{"compound": "Sc4O", "space_group": "Cmce", "method": "DFT-r2SCAN", "magnetization M [μB per atom]": 0.50}
{"compound": "Ba2Pd3InSb4", "space_group": "P-4m2", "method": "r2SCAN+rVV10", "Ba-site Vzz [×10²¹ V/m²]": -3.44, "EFG asymmetry (Ba)": 0.82, "magnitude of CQ(Ba) [MHz]": 19.7, "position of the highest-frequency peak in the barium NQR spectrum [MHz]": 10.9, "In-site Vzz [×10²¹ V/m²]": -5.16, "EFG asymmetry (In)": 0.00}
{"compound": "Ca2PoF2", "space_group": "I4/mmm, No. 139", "method": "r2SCAN shifted to the HSE06 gap", "calculated absorption onset relative to the band gap [eV]": 0.98, "E_onset (direct absorption, α = 10/μm) [eV]": 3.07, "direct contribution to the absorption coefficient at 589 nm [per μm]": 0.00, "theoretical maximum power conversion efficiency of a 0.5 μm thick solar cell from direct absorption [%]": 4.1}
{"compound": "Pd2AgO3", "space_group": "P-3m1, No. 164", "method": "r2SCAN shifted to the HSE06 gap", "n(0)": 3.27, "high-frequency dielectric constant": 10.7, "589 nm refractive index": 4.55, "optical anisotropy Δn in the long-wavelength limit": 0.485, "Δn at 589 nm": 1.307, "E_onset (direct absorption, α = 1/μm) [eV]": 1.40}
{"compound": "NpBrCl2", "space_group": "Cc, No. 9", "method": "r2SCAN+U", "Np-site μ_spin magnitude (incl. SOC) [Bohr magnetons]": 3.58, "net μ_spin (SOC) [μB per formula unit]": 3.88}
{"compound": "C2H5CuO4P", "space_group": "P2_1/c, No. 14", "method": "r2SCAN+rVV10", "shear modulus G [GPa]": 11.4, "modulus of elasticity [GPa]": 29.4, "Poisson ratio": 0.29, "mass density [g/cc]": 2.39, "bulk modulus B [GPa]": 21.4, "universal anisotropy": 2.5}
{"compound": "La3RhIrPtSn3", "space_group": "P-6", "method": "DFT-r2SCAN", "average net Bader charge per La atom [e]": 1.48, "average net Bader charge per Rh atom [e]": -1.07, "average net Bader charge per Ir atom [e]": -1.63, "average net Bader charge per Pt atom [e]": -1.50, "average net Bader charge per Sn atom [e]": -0.08}
{"compound": "RhYGe2", "space_group": "Immm, No. 71", "method": "DFT-r2SCAN", "N_4d(EF) of Y in states/(eV·Y atom)": 0.32, "N_4d(EF) of Rh in states/(eV·Rh atom)": 0.26, "N_4s(EF) of Ge in states/(eV·Ge atom)": 0.021, "N_4p(EF) of Ge in states/(eV·Ge atom)": 0.17}